formula	symmetry	case	theory	remark	result	experiment
Ge₅Si₂	R3m	at 6 GPa	DFT (PBEsol)	-	V/N 20.5 Å³ per atom	-
Ba2CdO3	I4/mmm	on the lattice of Sr2CdO3	MS2	doubtful	average electron effective mass 0.55 m0	-
wollastonite-type calcium metagermanate	-	(001) biaxial strain, ε = +1.6%	r2SCAN meta-GGA	-	maximum first-shell Ge–neighbour separation r_max 1.807 Å; strain component in the direction normal to (001) -1.236 %	-
ZnRhSi₂	P4/nmm	ε_[010] = +3%, uniaxial	DFT-LDA	-	mean density of states in a window of roughly ±0.2 eV centred on E_F 0.295 states/eV per atom; strain energy 4.302 meV/atom; uniaxial stress (+ tensile, − compressive) 2.631 GPa	-
Mg₃BN₃ (magnesium boron nitride)	P4/mmm	(100) biaxial strain, ε = -0.75%	WC	-	strain energy 1.177 meV/atom; mean in-plane normal stress in the tension-positive convention -2.303 GPa	-
CoCu2Al4	C2/m	+1% biaxial strain in the (001) plane	DFT (PBEsol)	-	mean density of states in a window of roughly ±0.2 eV centred on E_F 0.515 states/eV per atom; strain energy 1.545 meV/atom; mean in-plane normal stress in the tension-positive convention 1.671 GPa	-
NaBi	P6₃/mmc	-	r2SCAN meta-GGA	-	crystal density 6.345 g/cm³; mean nearest-neighbor separation 3.014 Å; cell length a 4.982 Å; lattice constant c 5.648 Å; mean Na-site bond distance (CN = 8) 3.109 Å	NaBi (P4/mmm): density = 6.65 g/cm³ (X-ray)
Cd2AuZn3	R-3m	-1% biaxial strain in the (0001) plane	DFT (PBEsol)	-	mean density of states in a window of roughly ±0.2 eV centred on E_F 0.255 states/eV per atom; mean in-plane normal stress in the tension-positive convention -1.166 GPa	-